{"compound": "reaction Mo(CH2CHCH2)Cp(CO)2* → Mo(CH2CHCH)Cp(CO)2* + H* on Mo(110) precovered with 11.4 O per nm²", "system": "in-plane cell area 1.75 nm²", "method": "rev-vdW-DF2", "remark": "this method missed its lab check on clean surfaces' barriers; the layer has a lower arrangement that the search missed; the layer rearranges into a higher form than its reference, and a lower one may exist", "ETS relative to the gas-phase reactant [eV]": -1.16, "difference in gas-referenced transition-state energy between the covered and clean surfaces (covered − clean) [eV]": 3.23}
{"compound": "reaction Rh(C2H4)2(Cp)* → Rh(C2H4)2* + (Cp)* on Rh(211) precovered with 7.9 O per nm²", "system": "in-plane cell area 1.78 nm²", "method": "rev-vdW-DF2", "remark": "this method missed its lab check on clean surfaces' barriers; the layer rearranges into a higher form than its reference, and a lower one may exist; only an estimate, as no saddle converged; the top lies below the separated reactants or products", "ETS relative to the gas-phase reactant [eV]": -1.07}
{"compound": "surface reaction HCHO_ads → CH₂_ads + O_ads on Ir(111) with 2.9 × 10¹⁴ cm⁻² of preadsorbed CH₂CHCH₂", "system": "in-plane cell area 1.03 nm²", "method": "rev-vdW-DF2", "remark": "this method missed its lab check on clean surfaces' barriers; any barrier to entering the layer is left out", "ETS relative to the gas-phase reactant [eV]": -0.01}
{"compound": "reaction N₂O* → NO* + N* on Ru(0001) precovered with 0.6 p-cymene per nm²", "system": "1.59 nm² cell, cymene: p-cymene", "method": "rev-vdW-DF2", "remark": "this method missed its lab check on clean surfaces' barriers; any barrier to entering the layer is left out", "ETS relative to the gas-phase reactant [eV]": -1.24}